Calculated properties

Calculations on the gas-phase dissociative ionization e⁻ + AlH2(OH) → AlH(OH)⁺ + H + 2 e⁻ with PBE0-D3(BJ)//ωB97X-D3(BJ) (remark: not checked against measurements) yield a thermochemical threshold at 0 K of 10.57 eV.
With PBE0-D3(BJ)//ωB97X-D3(BJ), we obtain for the gas-phase dissociative electron attachment e⁻ + AlMe2(NHtBu) → AlMe(NHtBu)⁻ + CH3 (remark: not checked against measurements) a thermochemical threshold at 0 K of 2.51 eV.
Calculations on the gas-phase dissociative electron attachment e⁻ + Mo(NtBu)F2 → MoF2⁻ + NtBu with r2SCAN-D4//ωB97X-D3(BJ) (remark: not checked against measurements; a ground state's spin is unsure) yield a thermochemical threshold at 0 K of 3.51 eV.
Calculations on the gas-phase ion-pair formation e⁻ + GeH2(vinyl) → GeH2⁻ + C2H3⁺ + e⁻ with PBE0-D3(BJ)//ωB97X-D3(BJ) (remark: not checked against measurements) yield a thermochemical threshold at 0 K of 10.17 eV.
Calculations on the gas-phase dissociative ionization e⁻ + GaMe2(dmae) → GaMe(dmae)⁺ + CH3 + 2 e⁻ (dmae: 2-dimethylaminoethoxo) with PBE0-D3(BJ)//ωB97X-D3(BJ) (remark: not checked against measurements) yield a thermochemical threshold at 0 K of 8.30 eV.
With r2SCAN-D4//ωB97X-D3(BJ), we obtain for dissociative electron capture by TaF yielding Ta⁻ + F in the gas phase (remark: not checked against measurements; includes a large, rough spin-orbit shift; an atom's spin-orbit lowering may be too small) a thermochemical threshold at 0 K of 5.80 eV.
Calculations on the gas-phase dissociative ionization e⁻ + CuCp(NCMe) → Cu(NCMe) + Cp⁺ + 2 e⁻ (NCMe: acetonitrile) with r2SCAN-D4//ωB97X-D3(BJ) (remark: not checked against measurements) yield a thermochemical threshold at 0 K of 11.66 eV.
With B2GP-PLYP-D3(BJ)//ωB97X-D3(BJ), we obtain for Br atom elimination from SiHClBr upon gas-phase electron capture to leave the SiHCl⁻ anion (remark: not checked against measurements) a thermochemical threshold at 0 K of 1.57 eV.
With r2SCAN-D4//ωB97X-D3(BJ), we obtain for the gas-phase dissociative ionization e⁻ + Ge(OH)(hfac) → Ge(OH) + hfac⁺ (rearranged) + 2 e⁻ (hfac: hexafluoroacetylacetonato) (remark: not checked against measurements) a thermochemical threshold at 0 K of 14.28 eV.
With r2SCAN-D4//ωB97X-D3(BJ), we obtain for the gas-phase ion-pair formation e⁻ + MoCp(NH2) → Mo(NH2)⁺ + Cp⁻ + e⁻ (remark: not checked against measurements) a thermochemical threshold at 0 K of 8.68 eV.
Calculations on the gas-phase ion-pair formation e⁻ + TeCl(OiPr) → Te(OiPr)⁺ + Cl⁻ + e⁻ with PBE0-D3(BJ)//ωB97X-D3(BJ) (remark: not checked against measurements) yield a thermochemical threshold at 0 K of 7.23 eV.
With ωB97M-V//ωB97X-D3(BJ), we obtain for the gas-phase dissociative ionization e⁻ + GeH2MeCl → GeHMeCl + H⁺ + 2 e⁻ (remark: not checked against measurements) a thermochemical threshold at 0 K of 16.94 eV.